Calculated properties

Zr2Ta2C3 (space group R-3m), rich: C by r²SCAN → surface formation energy of the most favourable termination of the easiest face at the C-rich extreme 2.02 J m⁻², electron work function for the energetically most favorable surface orientation and termination in the carbon-rich limit 3.98 eV
TiNb2C2 (space group C2/c) by r²SCAN → surface formation energy of the most favourable termination of the easiest face at the C-rich extreme 2.01 J m⁻², electron work function for the energetically most favorable surface orientation and termination in the carbon-rich limit 3.84 eV
TiCrC2 (space group R-3m, rhombohedral), rich: C by r²SCAN → surface formation energy of the most favourable termination of the easiest face at the C-rich extreme 1.52 J m⁻², electron work function for the energetically most favorable surface orientation and termination in the carbon-rich limit 4.28 eV
ZrNb2C3 (space group Immm, orthorhombic), rich: C by GGA-PBEsol → surface formation energy of the most favourable termination of the easiest face at the C-rich extreme 1.73 J m⁻², electron work function for the energetically most favorable surface orientation and termination in the carbon-rich limit 3.54 eV
Sc2VC2 (space group C2/c) by r²SCAN → surface formation energy of the most favourable termination of the easiest face at the C-rich extreme 1.58 J m⁻², electron work function for the energetically most favorable surface orientation and termination in the carbon-rich limit 3.27 eV
La3AlC3 (space group Pmma, orthorhombic) by r²SCAN → surface formation energy of the most favourable termination of the easiest face at the C-rich extreme 0.79 J m⁻², electron work function for the energetically most favorable surface orientation and termination in the carbon-rich limit 2.39 eV